DFT (PBEsol) gives orthorhombic Ga3P2As (Immm) a density of states within about 0.2 eV of the Fermi level of 0.505 states/eV per atom. DFT (PBEsol) gives monoclinic V5Al (C2/m) (on the lattice of Cr5Al) a density of states within about 0.2 eV of the Fermi level of 1.274 states/eV per atom. r2SCAN meta-GGA gives tetragonal NbCo4Al3 (I4/mmm) a density of states within about 0.2 eV of the Fermi level of 0.280 states/eV per atom, a spin polarisation near the Fermi level of 48.50 % and a largest spin moment on one atom of 0.755 μB. DFT (PBEsol) gives Heusler Ni2CuSn (at 4 GPa) a density of states within about 0.2 eV of the Fermi level of 0.521 states/eV per atom and a mean Fermi velocity of 6.388 10⁵ m/s. HSEsol predicts that tetragonal Rh4CuAl5 (P4/mmm) (+1.2% biaxial strain in the (001) plane) (remark: doubtful) has a density of states within about 0.2 eV of the Fermi level of 0.162 states/eV per atom. rev-vdW-DF2 predicts that Mg2Zn2S3Te (Pmmm) has a density of states within about 0.2 eV of the Fermi level of 0.102 states/eV per atom. DFT-LDA predicts that tetragonal Hf3Te2 (I4/mmm) (+2.4% biaxial strain in the (001) plane) has a density of states within about 0.2 eV of the Fermi level of 0.575 states/eV per atom. MS-PBEl predicts that trigonal Mn2Ir3Ge (P-3m1) (at 6 GPa) has a density of states within about 0.2 eV of the Fermi level of 0.355 states/eV per atom, a spin polarisation near the Fermi level of 98.56 % and a largest spin moment on one atom of 3.706 μB. r2SCAN+rVV10 predicts that A15 Cr3Pt (at 10 GPa) has a density of states within about 0.2 eV of the Fermi level of 1.337 states/eV per atom. DFT (PBEsol) gives orthorhombic VPt3 (Pmmn) a density of states within about 0.2 eV of the Fermi level of 0.890 states/eV per atom, a shear modulus (Hill average) of 93.82 GPa, a Young's modulus (Hill average) of 253.4 GPa, an energy relative to the Pm-3m structure of -29.19 meV/atom, a Poisson's ratio (Hill average) of 0.350 and a longitudinal speed of sound in a polycrystal of 4.712 km/s. SCAN+rVV10 predicts that Ti5SnGa2O2 (Amm2) has a density of states within about 0.2 eV of the Fermi level of 0.500 states/eV per atom. vdW-DF3-opt2 gives cubic PtZn7 (Fm-3m) (+1.5% biaxial strain in the (110) plane) a density of states within about 0.2 eV of the Fermi level of 0.254 states/eV per atom. DFT (PBEsol) gives Ru a density of states within about 0.2 eV of the Fermi level of 0.772 states/eV per atom and a mean Fermi velocity of 6.925 10⁵ m/s. r2SCAN meta-GGA gives monoclinic NiPd3Ge4 (Pm) a density of states within about 0.2 eV of the Fermi level of 0.280 states/eV per atom. DFT (PBEsol) gives orthorhombic PtAg3Cu4 (Pmm2) (+1.5% biaxial strain in the (010) plane, other dimensions held) a density of states within about 0.2 eV of the Fermi level of 0.252 states/eV per atom, an energy relative to the unstrained cell of 5.768 meV/atom and a mean in-plane stress, positive in tension of 4.516 GPa. r2SCAN+D4 gives tetragonal Mg4ZnGa (P4/mmm) a density of states within about 0.2 eV of the Fermi level of 0.335 states/eV per atom. sX-LDA gives hexagonal LaLi3Al2 (P6/mmm) (-0.5% uniaxial strain along [11-20]) (remark: doubtful: the cells may differ in a second way, such as a distortion that only some of them made, so their differences needn't come from the stated change) a density of states within about 0.2 eV of the Fermi level of 0.728 states/eV per atom. rev-vdW-DF2 predicts that 1T-HfTe2 (-1.2% biaxial strain in the (0001) plane) has a density of states within about 0.2 eV of the Fermi level of 0.303 states/eV per atom, a mean Fermi velocity of 4.961 10⁵ m/s, an energy relative to the unstrained cell of 2.628 meV/atom and a mean in-plane stress, positive in tension of -1.028 GPa. mBEEF gives hexagonal La3RhAl3Sn2 (P-62m) a density of states within about 0.2 eV of the Fermi level of 0.377 states/eV per atom. HSE06 hybrid DFT gives tetragonal Re2IrNi3Ga2 (P-4m2) (on the lattice of Mn2IrNi3Ga2) a density of states within about 0.2 eV of the Fermi level of 0.564 states/eV per atom. r2SCAN+rVV10 gives monoclinic Fe5Ga (C2/m) (no spin) a density of states within about 0.2 eV of the Fermi level of 1.411 states/eV per atom. r2SCAN meta-GGA predicts that UCoAl (P-62m) (+0.75% biaxial strain in the (0001) plane) (remark: doubtful) has a density of states within about 0.2 eV of the Fermi level of 0.759 states/eV per atom and a spin polarisation near the Fermi level of 10.53 %. DFT-LDA predicts that orthorhombic In2CuCrS4 (Amm2) has a density of states within about 0.2 eV of the Fermi level of 0.310 states/eV per atom, a spin polarisation near the Fermi level of 22.59 % and a largest spin moment on one atom of 3.417 μB. SCAN+rVV10 gives tetragonal CaCoPdGe2 (I-4m2) a density of states within about 0.2 eV of the Fermi level of 0.458 states/eV per atom, a spin polarisation near the Fermi level of 1.53 % and a largest spin moment on one atom of 1.417 μB.